{"compound": "Ti at the Cu(111)/Ta-terminated rock-salt TaN(111) coincidence interface", "system": "most stable site, one solute atom per 0.72 nm², matched at 13:9 surface cells, rotated by 13.9°, TaN strained by -2.3% and -2.3%", "method": "r2SCAN meta-GGA", "remark": "an idealized interface, with no sites tried inside the TaN; the partner has distorted", "shortest Ti-Cu distance from the solute [Å]": 2.49, "shortest Ti-Ta distance from the solute [Å]": 2.67, "Bader charge of the Ti solute [e]": 1.27, "Hirshfeld magnetic moment of the Ti solute [μB]": 0.00, "Voronoi volume of the Ti solute [Å³]": 13.3}